Computed values

ωB97M-V/SMD//B3LYP-D4 run on Si-O bond-breaking step in the acid hydrolysis of borosilicate glass by aqueous H3O⁺ (cluster model SiF3-OB(OH)2), associative attack at 1 molar etchant, with 3 more water molecules included explicitly (remark: this method missed its lab check; probably too high, as the hydronium must stay beside the bond) finished: electronic energy ΔE of transition state 4 (Si–O bond rupture) referenced to the free reactants = -19.2 kJ mol⁻¹, ΔE_elec of the product complex vs. separated reactants = -43.5 kJ mol⁻¹
ωB97M-V/SMD//B3LYP-D4 run on cleavage of the Si–N bond by H3PO4 in water for the SiF3-N(CH3)2 cluster model of SiCN, associative attack at 1 molar etchant, with 3 more water molecules included explicitly (remark: this method missed its lab check; no saddle was found, so a constrained structure stands in for it) finished: electronic energy ΔE of transition state 4 (Si–N bond rupture) referenced to the free reactants = -66.3 kJ mol⁻¹
ωB97M-V/SMD//B3LYP-D4 run on aqueous cleavage of the Si-Sb bond of SiF3-SbH2 (a cluster model of antimony-doped silicon) by F⁻, associative attack at 1 molar etchant, with 3 more water molecules included explicitly (remark: this method missed its lab check) finished: electronic energy of the fourth saddle point (hydrogen transfer) measured from the separated-reactant limit = -63.2 kJ mol⁻¹, ΔE_elec of the product complex vs. separated reactants = -166.6 kJ mol⁻¹